First-principles data

[DFT-r2SCAN] a-In-Zn-O (cation ratio In:Zn = 5:1), O atom (bonded to 4 In; 3.50 Å from the defect) at an O vacancy (charge +2; the missing O was bonded to 4 In; nearest metals In at 1.8 Å, In at 2.4 Å, In at 2.9 Å, In at 3.0 Å and Zn at 3.2 Å) (remark: such values missed their lab check; a learned potential made the glass): C_Q(¹⁷O) = -1.77 MHz, electric field gradient asymmetry parameter = 0.74
[r²SCAN ΔSCF on r²SCAN+rVV10 geometries] dehydrated amorphous SiO₂ with strained, exposed Si sites and 1.4 free OH/nm², C atom (bonded to H, 2 C and Mg; C-C 1.37 to 1.48 Å, C-Mg 2.34 Å) of intact adsorbed MgCp2, coverage 0.69 × 10¹⁴ cm⁻² (remark: not checked against measurements; one small patch, and a learned potential made the glass; the surface is metastable, as it has a lower form; partly dissociated, with a bond stretched by over 18%; at best metastable, as a reacted form is lower; less sure, as electrons probably drifted into a level that the hole pulls down): ΔBE(C 1s) vs. C bonded to H, 2 C and Mg in MgCp2(g) = 0.80 eV, final-state relaxation contribution to the C 1s core-level binding-energy shift vs. gaseous MgCp2 (C bonded to H, 2 C and Mg) = -0.94 eV